Simulation summary

MgO, Tc substituting for Mg, net spin moment: 2 μB for charge +1, 1 μB for charge 0 | DFT (r2SCAN) (remark: the carrier changes its orbital on the way; such barriers missed their lab check, and real ones can be far lower) | Marcus electron-capture barrier, q = +1: 0.27 eV | hole capture barrier from Marcus theory (initial charge state 0): 1.11 eV
reaction SiF3-OGa(OH)2(H2O) + H3PO4 (aqueous Si–O cleavage, Ga silicate cluster model), associative pathway, 3 additional explicit waters, etchant concentration 1 mol/L | LC-ωPBE-D3(BJ)/SMD//B3LYP-D4 (remark: this method missed its lab check; includes the metal's uptake of water; the metal may hold too few waters; forms with a further bridge, which can be much lower, were left out) | G(reactant complex) − G(separated reactants) at 25 °C: -17.7 kJ mol⁻¹ | free energy of the Si–O bond-forming transition state TS1 relative to the isolated reactants at 25 °C: 6.2 kJ mol⁻¹ | Gibbs energy change from the separated reactants to the first intermediate (adduct) at 25 °C: -11.9 kJ mol⁻¹ | Gibbs free energy of TS2 (2 H transfers) relative to the separated reactants at 25 °C: 7.6 kJ mol⁻¹ | Gibbs free energy of the second intermediate (adduct) relative to the separated reactants at 25 °C: -8.0 kJ mol⁻¹ | free energy of the Si–O bond-forming transition state TS3 relative to the isolated reactants at 25 °C: 7.2 kJ mol⁻¹
the reaction O2* → 2 O* on Ir(211) precovered with 1.6 (MeCp) per nm², 1.82 nm² cell | r2SCAN+rVV10//rev-vdW-DF2 (remark: the same calculation in rev-vdW-DF2 missed its lab check on clean surfaces' barriers; any barrier to entering the layer is left out; no saddle was found on the path) | barrier along the proposed path, relative to the gas-phase reactant: -2.61 eV
AuAl2 [#225], Rh substituting for Al, rich limits from the elemental reference phases or the onset of spontaneous vacancy formation, neglecting secondary compound phases | PBEsol on r2SCAN geometries (remark: not checked against measurements) | heat of solution of bulk rhodium at the Au-rich limit: 0.45 eV | heat of solution of bulk rhodium at the Al-rich limit: 1.13 eV